Calculated properties

- rhombohedral CoPtGeSi3 in No. 160: DFT-r2SCAN bulk modulus 162 GPa
- cubic CdHfPd2 in No. 225: SevenNet-0 (machine-learned potential) volume 18 Å³/atom
- AlCrRh4Ga2 in P4/mmm, at 12 GPa: DFT-HSE06 density of states within about 0.4 eV of the Fermi level 0.324 states/eV per atom, largest spin moment on one atom 3.256 μB
- rhombohedral ordered Mg0.75Zn0.25S0.25Te0.75 in No. 160: DFT-HSE06 energy of formation -1.0 eV/atom
- trigonal TiPt3Se6Te2 in No. 156, on the lattice of HfPt3Se6Te2: PBEsol+DMFT largest lasting moment of a d shell in the paramagnet 0.229 μB, largest instantaneous moment of a d shell 1.463 μB, mass enhancement of the quasiparticles 1.175
- zinc-blende MgSe, +1.12% shear strain between [001] and [110]: DFT-HSE06 computed band gap 3.6 eV; vs experimental value: unstrained MgSe (zincblende, F-43m): band gap = 4.0 eV
- Rb2TlCl5 in I4mm: DFT-PBEsol onset of strong absorption (10 per μm) 2.808 eV, reflectance at 589 nm 11.85 %, refractive index at 589 nm 2.050, extinction coefficient at 589 nm 0.005, refractive index at 193 nm 2.039, extinction coefficient at 193 nm 0.253
- Mo4Te7Se in Cm, -1.2% biaxial strain in the (100) plane: DFT-r2SCAN (remark: doubtful) mean electron mass 0.52 m_e
- KUF6 in R-3: DFT-PBEsol shear modulus (Hill average) 5.84 GPa, Young's modulus (Hill average) 15.00 GPa, elastic constant C11 27.50 GPa, elastic constant C12 13.00 GPa, elastic constant C13 3.24 GPa, elastic constant C33 17.13 GPa
- monoclinic Pb3Te2Br2 in No. 12: DFT-r2SCAN onset of strong absorption (10 per μm) 2.039 eV, reflectance at 589 nm 39.61 %, refractive index at 589 nm 4.311, extinction coefficient at 589 nm 0.589, refractive index at 193 nm 0.904, extinction coefficient at 193 nm 1.188
- BaPdAs in P-6m2: PET-MAD-S 1.6 (machine-learned potential) energy of formation -1.1 eV/atom
- hexagonal LuAu2 in No. 191: OFR2 volume 20 Å³/atom
- LaAg3Sb2 in P-3m1: SevenNet-0 (machine-learned potential) volume 24 Å³/atom
- orthorhombic ZrTa3Zn2 in No. 42: DFT-r2SCAN volume 17 Å³/atom
- orthorhombic Zr3NbCN3 in No. 38: DFT-PBEsol elastic Debye temperature 695.4 K
- trigonal ordered Na0.5Li0.5NbS2 in No. 164: DFT-PBEsol bulk modulus 87 GPa
- tetragonal Al6VCrMn8 in No. 139: DFT-PBEsol (remark: doubtful) lowest optical phonon at the zone centre (negative if imaginary) 108.6 cm⁻¹
- tetragonal Ta5Se4 in No. 87: DFT-PBEsol computed band gap 0.0 eV
- Tl2YBiS4 in P2/m: DFT (LDA) computed band gap 0.6 eV
- monoclinic Nb4Mo8IrRh3 in No. 8, -1.5% biaxial strain in the (001) plane: DFT-r2SCAN computed band gap 0.0 eV
- L21 MnPd2In, +2% biaxial strain in the (001) plane: SevenNet-l3i5 (machine-learned potential) energy relative to the unstrained cell -0.795 meV/atom, mean in-plane stress, positive in tension -0.259 GPa
- trigonal SrFe2Se6 in No. 162: DFT-PBEsol energy of formation -0.5 eV/atom
- cubic NaBaHfNbO6 in No. 216: SevenNet-0 (machine-learned potential) volume 14 Å³/atom
- hexagonal CeCo3B2 in No. 191: GAM density of states within about 0.2 eV of the Fermi level 0.759 states/eV per atom
- rhombohedral MoH3F3 in No. 160, at 12 GPa: DD-RSH-CAM computed smallest direct gap 6.218 eV
- Pd8Mn in I4/mmm: r²SCAN+rVV10 net moment 0.8 μB/atom
- hexagonal W3Co2Al3 in No. 189, -2.4% biaxial strain in the (11-20) plane: DFT-r2SCAN density of states within about 0.2 eV of the Fermi level 0.599 states/eV per atom, energy relative to the unstrained cell 13.36 meV/atom, mean in-plane stress, positive in tension -5.969 GPa
- VW in Cmmm: DFT-HSE06 volume 14 Å³/atom
- Cu5Sn in Cmmm: DFT-PBEsol density of states within about 0.2 eV of the Fermi level 0.285 states/eV per atom
- trigonal GeBi2Sb2Se7 in No. 164: DFT (LDA) elastic constant C44 38.40 GPa, Poisson's ratio (Hill average) 0.233
- orthorhombic Ru2CoNiAl4 in No. 71: vdW-DF2 density of states within about 0.4 eV of the Fermi level 0.418 states/eV per atom, energy relative to the P4/mmm order with 100% unlike pairs 0.924 meV/atom
- C4H12F4O2Se2Sn2 in P-1: HSE06+D3 computed band gap 4.7 eV